Calculations on Sc3InN4 [Cmmm] (-2% uniaxial strain along [001]) with PBE yield a conduction-band effective mass of 0.29 m_e. Calculations on ordered Zr0.25Ti0.75O2 [P-4m2, no. 115] with PBE yield a conduction-band effective mass of 0.70 m_e. Calculations on β-Y2Si2O7 (+2.25% shear strain between [010] and [100]) with r²SCAN (remark: doubtful: the differences between the cells may be largely numerical noise or rounding) yield a conduction-band effective mass of 0.52 m_e. Calculations on CSi3 [P3] with PBE yield a conduction-band effective mass of 0.46 m_e. With PBE+D3(BJ), we obtain for AuGaF4 [Cmmm, no. 65] a conduction-band effective mass of 0.62 m_e. Calculations on HfZr3O8 [Amm2] with PBEsol yield a conduction-band effective mass of 0.81 m_e. Calculations on ordered W0.5Mo0.5S2 [P-6m2, no. 187] (+2% uniaxial strain along [11-20]) with GFN1-xTB (tight binding) (remark: doubtful: it relaxed to a cell whose proportions differ from the given one's by over 8%) yield a conduction-band effective mass of 0.83 m_e. Calculations on MgCd2Se3 [P21, no. 4] (-1% uniaxial strain along [010]) with vdW-DF yield a conduction-band effective mass of 0.13 m_e. With LDA, we obtain for Li6CdCl8 [Fm-3m] a conduction-band effective mass of 0.42 m_e. With r2SCAN+D4, we obtain for ordered InP0.5As0.5 [I-42d, no. 122] a conduction-band effective mass of 0.04 m_e. With PBE, we obtain for Zn4SSeTe2 [Pm] (at 0.5 GPa) a conduction-band effective mass of 0.10 m_e. With LAK, we obtain for ordered Ge0.5Si0.5O2 [P-6m2, no. 187] a conduction-band effective mass of 0.54 m_e. With LDA, we obtain for 2H-WS2 [P63/mmc, no. 194] (+3% biaxial strain in the (0001) plane) a conduction-band effective mass of 0.40 m_e. Calculations on ordered W0.5Mo0.5Se0.75Te1.25 [P3m1, no. 156] (+2% uniaxial strain along [0001]) with LDA (remark: doubtful) yield a conduction-band effective mass of 0.46 m_e. With PBEsol, we obtain for In2Ga3AlAs6 [P1, no. 1] (-1.2% biaxial strain in the (001) plane) (remark: doubtful: it relaxed to a cell whose proportions differ from the given one's by over 8%) a conduction-band effective mass of 0.03 m_e. Calculations on La3LuO6 [Cm, no. 8] with r2SCAN+rVV10 yield a conduction-band effective mass of 1.42 m_e. With PBEsol, we obtain for CaB2PtO6 [R-3, no. 148] (+1.5% biaxial strain in the (10-10) plane) (remark: doubtful) a conduction-band effective mass of 2.86 m_e. Calculations on ordered Ge0.5Si2.5N4 [I-4, no. 82] (+3% biaxial strain in the (001) plane, other dimensions held) with PBE yield a conduction-band effective mass of 0.49 m_e. Calculations on LuYO3 [P3m1, no. 156] (on the lattice of LaYO3) with PBEsol yield a conduction-band effective mass of 0.36 m_e. Calculations on ordered W0.5Mo0.5SSe [P3m1, no. 156] (-3.6% biaxial strain in the (0001) plane, other dimensions held) with GLLB-SC yield a conduction-band effective mass of 0.60 m_e. With GFN1-xTB (tight binding), we obtain for alpha-Si3N4 [P31c, no. 159] (+1.6% biaxial strain in the (10-10) plane) a conduction-band effective mass of 0.94 m_e. In the lab, Si3N4 (amorphous) shows an electron mass of 0.5 m_e (film, approximate value). With r2SCAN+D3(BJ), we obtain for AlB7P8 [Pmm2] a conduction-band effective mass of 0.33 m_e. With LDA, we obtain for ordered In0.5Sc0.5N [I-42d, no. 122] a conduction-band effective mass of 0.49 m_e. With PBE, we obtain for NaNbO3 [Amm2] (-3% uniaxial strain along [010], other dimensions held) a conduction-band effective mass of 0.47 m_e.